We ran PBEsol on W3Ta2MoB2P2 (Pm, monoclinic) and found that its D(E) averaged from about 0.4 eV below to about 0.4 eV above EF is 0.472 states/eV per atom and its alloy formation enthalpy from the Amm2 parent compounds W3Mo3B2P2 and W3Ta3B2P2 is -6.150 meV per atom.
We ran PBE on a neutral Cu-on-B antisite (next to 1 Cu, 4 Ir and 2 Pd) in Ir2PdCuB2 (Cc) (24-atom cell) and found that its D(E) averaged from about 0.4 eV below to about 0.4 eV above EF is 0.420 states/eV per atom.